[transition-state theory on HSE06-D3(BJ)//r2SCAN+rVV10] amorphous Si3N4 film surface with NH2 and NH site densities of 4.3 and 4.3 nm⁻², respectively, reaction [C4H7O2]* + Hf(NMe2)4 → NMe2* + [C4H7O2]Hf(NMe2)3 (Hf(NMe2)4 = tetrakis(dimethylamido)hafnium) at a full inhibitor layer of butanoic acid (bound by nPrCOOH + NH2* → C4H7O2* + NH3; 4.3 per nm²), less one molecule per cell,, 1.16 nm² cell, gas at 10 Pa (remark: not checked against measurements; a higher saddle may lie on the way; its edge-sharing tetrahedra may be unusually reactive; one patch of a glass that a learned potential made; the slab has a lower form; with estimated vibrations): log10 of the net turnover frequency in s⁻¹ at 150 °C, neglecting competing reactions = -35.8, log10 of the net turnover frequency in s⁻¹ at 250 °C, neglecting competing reactions = -30.3, log10 of the net turnover frequency in s⁻¹ at 350 °C, neglecting competing reactions = -26.5
[transition-state theory on optB88-vdW//r2SCAN+rVV10] non-crystalline SiO2 with 4.1 surface OH groups per square nanometer, reaction [C11H19O2]* + RuO4 → [C11H19O2]O2RuO2* at a full inhibitor layer of 2,2,6,6-tetramethyl-3,5-heptanedione (enol) (bound by Hthd + OH* → C11H19O2* + H2O; 1.4 per nm²), less one molecule per cell,, 1.45 nm² cell, gas at 10 Pa (remark: not checked against measurements; an unconfirmed saddle; one patch of a glass that a learned potential made; other bonds change too; the product can fall back, so it assumes a further step that takes 1 s; the slab has a lower form; with estimated vibrations): log10 of the net turnover frequency in s⁻¹ at 150 °C, neglecting competing reactions = 1.6, log10 of the net turnover frequency in s⁻¹ at 250 °C, neglecting competing reactions = -0.9, log10 of the net turnover frequency in s⁻¹ at 350 °C, neglecting competing reactions = -2.7